| formula | case | functional | remark | thermochemical threshold at 0 K [eV] |
|---|---|---|---|---|
| the gas-phase dissociative ionization e⁻ + NiH(dmamp) → NiH⁺ + dmamp + 2 e⁻ | dmamp: 1-dimethylamino-2-methyl-2-propoxo | r2SCAN-D4//ωB97X-D3(BJ) | not checked against measurements | 12.27 |
| gas-phase dissociative ionization e⁻ + Y(NH2)(NEtMe)2 → Y(NH2)(NEtMe)⁺ (rearranged) + NEtMe + 2 e⁻ | - | B2GP-PLYP-D3(BJ)//ωB97X-D3(BJ) | not checked against measurements | 8.75 |
| the gas-phase dissociative ionization e⁻ + TaCl3Br2 → TaCl2Br2⁺ + Cl + 2 e⁻ | - | CCSD(T)//ωB97X-D3(BJ) | not checked against measurements | 10.55 |
| gas-phase DEA channel Cr(CO)4(PH3) + e⁻ → Cr(CO)4⁻ + PH3 | - | ωB97M-V//ωB97X-D3(BJ) | not checked against measurements | -0.24 |
| gas-phase dissociative ionization e⁻ + SiF3(StBu) → SiF2(StBu) + F⁺ + 2 e⁻ | - | CCSD(T)//ωB97X-D3(BJ) | not checked against measurements | 24.26 |
| gas-phase dissociative ionization e⁻ + Ti(C5Me5)H3 → TiH3 + C5Me5⁺ + 2 e⁻ | - | ωB97M-V//ωB97X-D3(BJ) | not checked against measurements | 10.63 |
| gas-phase ion-pair formation e⁻ + Nb(NMe2)2 → Nb(NMe2)⁻ + NMe2⁺ (rearranged) + e⁻ | - | PBE0-D3(BJ)//ωB97X-D3(BJ) | not checked against measurements | 8.95 |
| gas-phase ion-pair formation e⁻ + Si(OMe)3(acac) → Si(OMe)2(acac)⁺ + OCH3⁻ + e⁻ | acac: acetylacetonato | ωB97M-V//ωB97X-D3(BJ) | not checked against measurements | 7.05 |
| gas-phase dissociative ionization e⁻ + YH(NMe2)2 → YH(NMe2)⁺ + NMe2 + 2 e⁻ | - | r2SCAN-D4//ωB97X-D3(BJ) | not checked against measurements | 9.01 |
| the gas-phase dissociative electron attachment e⁻ + MnCp(CO)2(OH2) → Mn(CO)2(OH2)⁻ (as loosely held pieces) + Cp | - | B2GP-PLYP-D3(BJ)//ωB97X-D3(BJ) | not checked against measurements; the double hybrid and the other functionals disagree; a ground state's spin is unsure | 4.43 |
| gas-phase dissociative ionization e⁻ + V(SiMe3)Cl3 → VCl3 + SiMe3⁺ + 2 e⁻ | - | r2SCAN-D4//ωB97X-D3(BJ) | not checked against measurements | 8.04 |
| gas-phase dissociative electron attachment e⁻ + NbF5(NCMe) → NbF4(NCMe)⁻ (rearranged) + F | NCMe: acetonitrile | ωB97M-V//ωB97X-D3(BJ) | not checked against measurements | 3.12 |